crystal & symmetry & case & theory & remark & result \\
\hline
the aqueous cleavage of the Mo-O bond of MoO2(OH)-OMoO2OH (a cluster model of MoO3) by F⁻ & - & 1 further explicit water, etchant at 1 mol/L, a path on which the metal first binds the new group & PBE0-D3(BJ)/SMD//B3LYP-D4 & this method missed its lab check; the change with temperature is unreliable; the metal has fewer neighbors than in many solids, so may react far more easily than its film; the metal may hold too few waters; with so few waters the barrier may be far off; ωB97M-V's barriers on metals are below measured ones; forms with a further bridge, which can be much lower, were left out & log10 of the per-bond transition state theory rate in s⁻¹ at 80 °C in 1 M etchant 9.2 \\
gas-phase ion-pair formation e⁻ + NbF4(OiPr) → NbF4⁻ + OiPr⁺ (rearranged) + e⁻ & - & - & ωB97M-V//ωB97X-D3(BJ) & not checked against measurements; far from the other functionals & minimum energy thermochemically required for the reaction at 0 K 7.86 eV \\
Si(110), with one F on each top Si atom & - & etch step (*Si)(*SiF)2SiF + HCl(g) → (*Si)(*SiF)SiClF + *SiHF (HCl breaking the Si-Si chain bond), 1.25 nm² cell & transition-state theory on HSE06-D3(BJ)//r2SCAN+rVV10 & r2SCAN+rVV10 missed its lab check on barriers & log10 of the elementary-step rate per free surface site in s⁻¹ from the gas at p = 1 Torr and T = 25 °C -28.0; log10 of the elementary-step rate per free surface site in s⁻¹ from the gas at p = 1 Torr and T = 250 °C -14.8; log10 of the elementary-step rate per free surface site in s⁻¹ from the gas at p = 1 Torr and T = 600 °C -7.6; base-10 logarithm of the first-order rate constant in s⁻¹ for reaction of the adsorbed reactant at 25 °C -21.4; base-10 logarithm of the first-order rate constant in s⁻¹ for reaction of the adsorbed reactant at 250 °C -7.2 \\
titanium disilicide & Cmcm, #63 & Nb$_{\mathrm{Si}}$ center, lowest of the nonequivalent sites, elemental-reference or zero-vacancy-energy bounds for the rich limits, equilibrium with other compounds disregarded & optB86b-vdW on r2SCAN geometries & not checked against measurements & dissolution energy of Nb from bulk Nb (Ti-rich) 0.18 eV; dissolution energy of Nb from bulk Nb (Si-rich) 1.03 eV \\
monoclinic zirconium oxide & P2$_1$/c, #14 & Ta$_{\mathrm{Zr}}$-La$_{\mathrm{Zr}}$ complex, charge -1, spin 1/2, about C1 symmetry, nucleus: Zr with 7 O at 2.02 to 2.29 Å, 3.96 Å from the atom with the most spin & PBEsol on HSE06 geometries & hardly checked against measurements for such a metal; the isotropic part is numerically unsure by about 3 MHz; the isotropic part lacks core polarization & ⁹¹Zr isotropic hyperfine coupling constant 7.33 MHz \\
(0001)-oriented α-Al$_2$O$_3$ with a hydroxylated surface, 15.3 bridge-bonded OH per nm² & - & reaction (O)2AlMe* + H2O → (O)2Al(OH)* + CH4 (co-reactant's ligand exchange; following O-H* + AlMe3 → O-AlMe2* + CH4 and then O-H* + O-AlMe2* → (O)2AlMe* + CH4; the grafted Al is bonded to two O and one OH of the surface), slab model with a 1.37 nm² lateral cell & r2SCAN+rVV10 & - & Bader charge of reacting Al (TS) 2.57 e; Bader charge of reacting C (TS) -0.56 e; Bader charge of reacting O (TS) -1.30 e; Bader charge of reacting H (TS) 0.47 e \\
AlMe2(OiPr) adsorbed on Ge(100)-(2×1), with one OH and one H on each dimer, and every OH on the same side of the row & - & molecular adsorption, coverage 0.78 nm⁻² & rev-vdW-DF2//r2SCAN+rVV10 & not checked against measurements; counts from the monomer, though the vapour can be largely dimers & electronic adsorption energy ΔE$_{ads}$, exothermic negative -1.73 eV \\
hexagonal boron nitride & - & Si$_{\mathrm{B}}$-Al$_{\mathrm{B}}$ complex, at the measured lattice, charge 0, spin 1/2, about C1 symmetry, nucleus: N with 2 B at 1.42 to 1.44 Å and 1 Si at 1.70 Å, 1.7 Å from the atom with the most spin & PBEsol on HSE06 geometries & - & ¹⁴N Fermi contact hyperfine constant 19.7 MHz; axial part b of the ¹⁴N hyperfine interaction (A∥ = a$_{iso}$ + 2b) 2.62 MHz; quadrupolar coupling constant C$_Q$ for nitrogen-14 -0.94 MHz; Voronoi spin population of the atom 0.051 electrons \\